DFT results

- CsRbPtI6 (F-43m): PBEsol density ρ 5.533 g/cm^3, mean NN distance 2.961 Å, unit-cell parameter a 11.21 Å, mean nearest-neighbour (NN) distance of rubidium for a coordination number of 12 3.967 Å, mean nearest-neighbour (NN) distance of cesium for a coordination number of 12 3.967 Å
- monoclinic zirconium selenide ZrSe3 (No. 11), 2D slab, 2-layer: LDA IP 5.41 eV
- monoclinic ordered GeS0.75Se1.25 (No. 5): PBEsol (remark: doubtful) electron band mass 1.64 m0
- Bi2Sb2SeTe5 (Cm), (010) surface, 8.6 Å film: PET-OMAD-S (machine-learned potential) specific surface energy 0.40 J m-2
- orthorhombic AlW2 intermetallic (No. 69), (001) surface, slab thickness = 6.5 Å: PBEsol electronic DOS in a window of about ±0.2 eV centered on the Fermi energy 1.191 states/eV per atom
- monoclinic NbZr2SiN2 (No. 8): r2SCAN electronic DOS in a window of about ±0.4 eV centered on the Fermi energy 0.397 states/eV per atom
- monoclinic ordered As2S1.5Se1.5 (No. 8), 2D slab, 2-layer: HSE06@PBE theoretical band gap 1.39 eV; vs observed: bulk As2S1.5Se1.5 (amorphous): optical gap 2.0 eV
- LiFe2ZnAs2 (Pmma), (110) surface, 5.8 Å film: MACE-MPA-0 (machine-learned potential) specific surface energy 0.98 J m-2
- vacancy-ordered double perovskite PtCs2Br6, (110) surface, slab thickness = 7.8 Å: PET-OMAD-S (machine-learned potential) specific surface energy 0.09 J m-2
- TaAsCl (R3m), sheet, 1 layer: LDA E_form -0.60 eV atom⁻¹
- orthorhombic niobium oxide Nb2O5 (No. 59), point defect Cl_O (next to 2 Nb), x_Cl = 5%: PBEsol theoretical widest gap in the density of states around EF 1.788 eV, theoretical energy gap between occupied and unoccupied states 0.000 eV; vs observed: undoped Nb2O5 (amorphous): band gap 3.4 eV
- GeSnC2 (R3m), (11-20) surface, 6.8 Å film: PBEsol work function 4.28 eV